Calculated properties

[DFT (PBE)] rhombohedral SnGeSTe (R3m, #160), (112̄0) surface plane, 4.1 Å thick layer (remark: doubtful: it includes the strain energy of another functional's geometry): surface energy σ = 0.12 J/m²
[vdW-DF-cx] TiMoGe2Si2 (C2), (100) surface, 8.4 Å film: WF = 4.34 eV
[MACE-MPA-0+D3(BJ) (machine-learned potential)] wurtzite GaN, (101̄0) surface plane, 11.0 Å thick layer: surface energy σ = 1.90 J/m²
[DFT (PBEsol)] Ti, (101̄0) slab, about 11 Å thick, with tantalum in place of the outermost titanium: average DOS within approximately ±0.2 eV of the Fermi level = 1.294 states/eV per atom
[DFT (PBEsol)] orthorhombic TaWMoP₃ (Amm2, #38), neutral W-on-Mo antisite (W_Mo), 30 atoms per supercell, pure elements as reference: energy of formation = 0.49 eV
[DFT (PBEsol)] ZrTi3O8 (C222), neutral H interstitial, 36-atom cell, from the pure elements (remark: doubtful: it includes the strain energy of another functional's geometry): energy of formation = 0.10 eV
[optB86b-vdW] cubic CoCuAl (F4̄3m, #216), (110) surface plane, 9.7 Å thick layer (remark: doubtful: it includes the strain energy of another functional's geometry): surface energy σ = 1.50 J/m²
[PET-OMAD-S+D3(BJ) (machine-learned potential)] orthorhombic Ag₃PS₄ (Pmn2₁, #31), (100) surface plane, 7.5 Å thick layer: surface energy σ = 0.64 J/m²
[DFT (PBEsol)] cuprite Cu₂O, Cd substituting for Cu (Cd_Cu), 1 of 16 replaced (remark: doubtful): total magnetic moment per cell = 0.185 Bohr magnetons, highest spin magnetic moment among all atomic sites = 0.011 Bohr magnetons
[DFT (r2SCAN)] cubic ZrNi₅ (F4̄3m, #216), neutral Ni monovacancy (V_Ni) (6-fold site), 24-atom host supercell, Zr-rich regime (remark: doubtful: it includes the strain energy of another functional's geometry): energy of formation = 0.71 eV
[DFT (PBEsol)] SnPtTe4 (Imma), (110) surface, 5.7 Å film: electron affinity (EA) = 4.40 eV
[DFT (PBEsol)] HfZr (P-6m2): average DOS within approximately ±0.2 eV of the Fermi level = 0.907 states/eV per atom, Fermi-surface average of v_F = 3.042 10⁵ m/s
[DFT (r2SCAN)] hexagonal TaNbCN (P6̄, #174), P substituting for C (P_C), P doping level: 11.1%: lattice parameter a = 5.316 Å, lattice parameter c = 5.922 Å, mean dopant–neighbour distance over the 5 closest atoms = 2.398 Å, change in cell volume per atom = 2.320 %
[DFT (PBEsol)] Al₃Ga₅Te₄Se₂S₂, free-standing 2D crystal: E_form = -0.46 eV atom⁻¹
[vdW-DF-C09] Hf2Se3S3 (Pm), sheet, 3 layers (remark: doubtful): electron affinity (EA) = 5.64 eV
[DFT (r2SCAN)] tetragonal ThOs₂Si₂ (I4/mmm, #139), (100) surface plane, 8.4 Å thick layer: surface energy σ = 2.38 J/m²